First-principles data

clean Cu(111), reaction Hf(OiPr)4 → Hf(OiPr)3* + OiPr* (Hf(OiPr)4 = tetraisopropoxohafnium) at a full inhibitor layer of acetic acid (bound by AcOH → C2H3O2* + ½ H2; 6.7 per nm²), 1.48 nm² cell, gas at 10 Pa by transition-state theory on r²SCAN+rVV10 (remark: not checked against measurements; a higher saddle may lie on the way; a surface atom is drawn up, over an unknown barrier; from a constrained structure, not a true saddle; the inhibitors move aside, over an unknown barrier; with estimated vibrations) → log10 of the prefactor of the reaction from the adsorbed state in s⁻¹ at 250 °C 11.9, log10 of the rate constant from the adsorbed state in s⁻¹ at 250 °C -12.9